PET-OMat-S (machine-learned potential) run on rutile MgF2, Cu-for-Mg substitution, -2.4% (001) epitaxial strain, dopant fraction 1/8 finished: substitution energy E_sub = 6.24 eV
DFT-r2SCAN run on Cd2MgSe3 [P21], Cu-for-Mg substitution, 1/4 substitution finished: substitution energy E_sub = 3.23 eV
rev-vdW-DF2 run on Hf5C2N3 [C2/m], S-for-C substitution, 1/6 substitution (remark: doubtful: it includes the strain energy of another functional's geometry) finished: substitution energy E_sub = 0.26 eV
DFT-PBEsol run on TiSn3S6Se2 [Cm], As substituting for Se (next to 2 Sn and 1 Ti), 1 in 4 finished: substitution energy E_sub = 1.66 eV
rev-vdW-DF2 run on hexagonal InN, Pb-for-In substitution, 1/18 substitution (remark: doubtful: it includes the strain energy of another functional's geometry) finished: substitution energy E_sub = 1.65 eV
DFT-r2SCAN run on ordered In0.8Al0.2P0.6Sb0.4 [Cm], Te-for-Sb substitution (next to 3 Al and 1 In), 1/6 substitution finished: substitution energy E_sub = 0.31 eV
DFT-PBEsol run on ZnTe [F-43m], As substituting for Te, 1 in 16 finished: substitution energy E_sub = 1.04 eV
MACE-MPA-0 (machine-learned potential) run on MgGe2Br6 [P-3m1], Sb substituting for Ge, 1 in 8 (remark: doubtful: it includes the strain energy of another functional's geometry) finished: substitution energy E_sub = 1.17 eV
DFT-PBE run on TaNb2N3 [Cm], Mo substituting for Nb (site 1 of 4), 1 in 12 finished: substitution energy E_sub = 1.72 eV
DFT-PBEsol run on Ni2CoSi6 [Immm], Al-for-Si substitution (next to 2 Co and 2 Ni), 1/24 substitution finished: substitution energy E_sub = -0.24 eV
PET-OMat-S (machine-learned potential) run on ordered Ga0.5Al0.5As0.5Sb0.5 [R3m], Ge-for-As substitution, +2% biaxial strain in the (0001) plane (indexed on the ordered cell), 1 in 7 finished: substitution energy E_sub = 0.95 eV
DFT-PBE run on Be4PdZn [F-43m], In substituting for Zn, 1 in 4 finished: substitution energy E_sub = 1.03 eV